MgHgSn2As2P2 in C2 was studied in HSEsol, where its electron effective mass equals 0.07 electron masses.
LiTiPdIn in F-43m was studied in TASK, where its electron effective mass equals 1.54 electron masses.
monoclinic PtTeF₂ in P2₁/m was studied in r2SCAN+rVV10, where its electron effective mass equals 0.43 electron masses.
rhombohedral CaCd₂ZnTe₄ in R3m was studied in AM05, where its electron effective mass equals 0.11 electron masses.
Within r2SCAN+D3(BJ), monoclinic Sb₄S₅ in P2₁ (remark: doubtful) is found to have an electron effective mass of 1.22 electron masses.
rhombohedral In₂Al₅P₃As₄ in R3m was studied in PBEsol, where its electron effective mass equals 0.34 electron masses.
orthorhombic Cd₂Mg₂STeSe₂ in Amm2 was studied in PBEsol, where its electron effective mass equals 0.14 electron masses.
trigonal KNaZn₂As₂ in P3̄m1 was studied in PBEsol, where its electron effective mass equals 0.05 electron masses.
tetragonal Li₂TlSbO₄ in I4̄2m was studied in HISS+SOC, where its electron effective mass equals 0.84 electron masses.
Within PBEsol, rhombohedral Ir₃RhP₄S₄ in R3 is found to have an electron effective mass of 0.58 electron masses.
Within TASK, rhombohedral YInS₂ in R3m is found to have an electron effective mass of 0.59 electron masses.
cubic Li₆SbO₅I in F4̄3m was studied in HSE06, where its electron effective mass equals 0.49 electron masses.
hexagonal SrCa₂I₆ in P6̄ was studied in AK13, where its electron effective mass equals 1.65 electron masses.
Within LDA, CsSr2O6I in R-3 is found to have an electron effective mass of 0.60 electron masses.
trigonal RbCdTlCl₆ in P312 was studied in r2SCAN+SOC, where its electron effective mass equals 1.05 electron masses.
monoclinic K₂NiF₂Br₂ in C2/m was studied in r2SCAN (remark: doubtful), where its electron effective mass equals 2.66 electron masses.
Within HSE06, tetragonal YGe₂TaO₈ in I4̄ is found to have an electron effective mass of 1.53 electron masses.
Within LDA, tetragonal LiCuGa₂Se₄ in I4̄ is found to have an electron effective mass of 0.11 electron masses.
hexagonal LiZnP in P6₃mc was studied in LAK, where its electron effective mass equals 0.40 electron masses.
monoclinic Cd₂SnSeS₃ in Cm was studied in r2SCAN, where its electron effective mass equals 0.23 electron masses.
Ca2Nb2O7 in Cmc21 was studied in BEEF-vdW, where its electron effective mass equals 1.33 electron masses.
Within rMGGAC, BeAl2SiAs4 in I-42m is found to have an electron effective mass of 0.34 electron masses.
Within PBEsol+D3(BJ), monoclinic SrPb₂Br₅Cl in Cm is found to have an electron effective mass of 0.75 electron masses.
tetragonal LiInS₂ in P4̄m2 was studied in TM, where its electron effective mass equals 0.24 electron masses.
tetragonal RbLiH₂Cl₄ in I422 was studied in r2SCAN, where its electron effective mass equals 0.50 electron masses.
Within LDA (VWN), cubic ZnSnF₆ in Fm3̄m is found to have an electron effective mass of 0.43 electron masses.
orthorhombic Mg₅S₃SeTe in Imm2 was studied in PBEsol, where its electron effective mass equals 0.24 electron masses.
tetragonal RbCuS in I4/mmm was studied in r2SCAN, where its electron effective mass equals 0.57 electron masses.
trigonal InGa₄BP₆ in P3m1 was studied in r2SCAN, where its electron effective mass equals 0.20 electron masses.
Within PBEsol, LiVSe3 in Cm is found to have an electron effective mass of 1.40 electron masses.
Within r2SCAN+D3(BJ), orthorhombic BiGaTe₃ in Cmc2₁ (remark: doubtful) is found to have an electron effective mass of 0.30 electron masses.
orthorhombic In₄GaAsP₄ in Imm2 was studied in r2SCAN, where its electron effective mass equals 0.07 electron masses.